DFT-LDA gives the (110) HfZrAg surface in P4/mmm (slab thickness = 4.5 Å) a work function φ of 3.64 eV.
DFT (PBEsol) predicts that the (11-20) Mg2BiN surface in R-3m (slab thickness = 8.2 Å) has a work function φ of 4.31 eV.